clean GaAs(110) surface after uptake of 4.4 H atoms/nm², surface unit cell of 1.35 nm² by r2SCAN+rVV10 (remark: from a provisional projection) => mean ICOHP for H-As pairs where the added H binds to 1 As -5.96 eV, ICOBI-derived mean bond order of H–As bonds formed by added H having 1 As in the first coordination shell 0.95